Computed values

| compound | symmetry | system | method | remark | result |
|---|---|---|---|---|---|
| YPd$_{5}$Al$_{4}$ | P4/mmm | +0.75% strain applied along the [100] axis | r²SCAN+SOC | doubtful: the k-mesh, or the interpolation on it, may be too coarse | energy relative to the unstrained structure 0.339 meV per atom; tension-positive uniaxial stress 0.851 GPa |
| Fe$_{2}$Co$_{3}$ | P3m1 | -1% strain applied along the [0001] axis | CHGNet 0.3.0 (machine-learned potential) | - | energy relative to the unstrained structure 0.353 meV per atom; tension-positive uniaxial stress -1.071 GPa |
| ordered CeSeBr$_{0.5}$Cl$_{0.5}$ | P$\bar{4}$m2 | -2% strain applied along the [001] axis | PET-OMat-S (machine-learned potential) | - | energy relative to the unstrained structure 2.999 meV per atom; tension-positive uniaxial stress -1.830 GPa |
| silver(I) dicyanamide (AgC$_{2}$N$_{3}$) | Cmcm | +1% strain applied along the [001] axis | PBEsol | - | energy relative to the unstrained structure 0.285 meV per atom; tension-positive uniaxial stress 0.519 GPa |
| Ti4GaC3 | P63/mmc | -1% biaxial strain in the (0001) plane | PET-OMAD-S (machine-learned potential) | - | energy relative to the unstrained structure 2.873 meV per atom; ⟨σ$_{∥}$⟩ (tension positive) -3.953 GPa |
| niobium monoarsenide (NbAs) | I4$_{1}$md | applied [001]–[110] shear of +1.12% | WC | - | energy relative to the unstrained structure 0.367 meV per atom; τ$_{shear}$ 0.776 GPa |
| zinc telluride (ZnTe) | P6$_{3}$mc | under biaxial strain of +2% in the (0001) plane, other dimensions fixed | PET-OMat-S (machine-learned potential) | - | energy relative to the unstrained structure 7.083 meV per atom; ⟨σ$_{∥}$⟩ (tension positive) 1.879 GPa |
| C$_{6}$Br$_{6}$ | P2$_{1}$/c | under biaxial strain of -0.75% in the (100) plane | CHGNet 0.3.0+D3(BJ) (machine-learned potential) | doubtful: it relaxed to a cell whose proportions differ from the given one's by over 8% | energy relative to the unstrained structure 0.086 meV per atom; ⟨σ$_{∥}$⟩ (tension positive) -0.098 GPa |
| CaIn$_{2}$SiO$_{6}$ | Cc | under biaxial strain of -3.6% in the (001) plane | PET-OMAD-S (machine-learned potential) | - | energy relative to the unstrained structure 17.79 meV per atom; ⟨σ$_{∥}$⟩ (tension positive) -6.139 GPa |
| La$_{3}$LuSc$_{2}$O$_{9}$ | P3m1 | under biaxial strain of -2% in the (0001) plane | SevenNet-0 (machine-learned potential) | - | energy relative to the unstrained structure 8.122 meV per atom; ⟨σ$_{∥}$⟩ (tension positive) -4.690 GPa |
| 6H-zinc monosulfide | - | under biaxial strain of +2% in the (10$\bar{1}$0) plane, other dimensions fixed | Stillinger-Weber (force field) | - | energy relative to the unstrained structure 7.572 meV per atom; ⟨σ$_{∥}$⟩ (tension positive) 2.946 GPa |
| Hf$_{6}$NO | P$\bar{3}$ | under biaxial strain of +2% in the (0001) plane | PET-MAD-S 1.6 (machine-learned potential) | - | energy relative to the unstrained structure 12.38 meV per atom; ⟨σ$_{∥}$⟩ (tension positive) 5.611 GPa |
| strontium aluminum niobate (Sr$_{2}$AlNbO$_{6}$) | P4/mmm | -2% strain applied along the [001] axis | PBEsol | - | energy relative to the unstrained structure 4.106 meV per atom; tension-positive uniaxial stress -5.555 GPa |
| SrCuO$_{6}$I | P$\bar{3}$1c | under biaxial strain of -3% in the (0001) plane, other dimensions fixed | PBEsol | - | energy relative to the unstrained structure 23.51 meV per atom; ⟨σ$_{∥}$⟩ (tension positive) -9.449 GPa |
| CdSc$_{2}$Zr | P4/mmm | under biaxial strain of +2.25% in the (001) plane | N12 | doubtful | energy relative to the unstrained structure 4.327 meV per atom |
| In2S3 | R-3c | -0.75% uniaxial strain along [0001] | PET-OMat-S (machine-learned potential) | - | energy relative to the unstrained structure 0.320 meV per atom; tension-positive uniaxial stress -0.586 GPa |
| YLuN2 | P-3m1 | -1.2% biaxial strain in the (0001) plane | PET-MAD-S 1.6 (machine-learned potential) | - | energy relative to the unstrained structure 4.716 meV per atom; ⟨σ$_{∥}$⟩ (tension positive) -4.604 GPa |
| BaBi$_{2}$Al$_{2}$O$_{7}$ | R32 | -2% strain applied along the [0001] axis | r2SCAN | - | energy relative to the unstrained structure 1.885 meV per atom; tension-positive uniaxial stress -1.489 GPa |
| C$_{6}$H$_{6}$N$_{4}$O$_{2}$ | P$\bar{1}$ | under biaxial strain of +1% in the (100) plane | r²SCAN+D3(BJ) | - | energy relative to the unstrained structure 0.251 meV per atom; ⟨σ$_{∥}$⟩ (tension positive) 0.281 GPa |
| CdSn$_{4}$Se$_{5}$ | I4/m | under biaxial strain of +1.5% in the (001) plane, other dimensions fixed | rMS-RPBEl | doubtful: the cells may differ in a second way, such as a distortion that only some of them made, so their differences needn't come from the stated change | energy relative to the unstrained structure 5.003 meV per atom; ⟨σ$_{∥}$⟩ (tension positive) 1.823 GPa |
| SmCo3B2 | P6/mmm | -1.2% uniaxial strain along [0001] | PET-OMat-S (machine-learned potential) | - | energy relative to the unstrained structure 0.625 meV per atom; tension-positive uniaxial stress -1.549 GPa |
| Hg3Zn3S4Se2 | P3m1 | +0.75% uniaxial strain along [11-20] | PBEsol | - | energy relative to the unstrained structure 0.152 meV per atom; tension-positive uniaxial stress 0.390 GPa |
| Cd$_{2}$Hg$_{4}$Se$_{3}$S$_{3}$ | P1 | under biaxial strain of +1% in the (010) plane | Stillinger-Weber (force field) | - | energy relative to the unstrained structure 1.656 meV per atom; ⟨σ$_{∥}$⟩ (tension positive) 1.004 GPa |
| scheelite strontium tungsten oxide | - | under biaxial strain of -3.6% in the (110) plane | PBEsol | - | energy relative to the unstrained structure 13.84 meV per atom; ⟨σ$_{∥}$⟩ (tension positive) -3.370 GPa |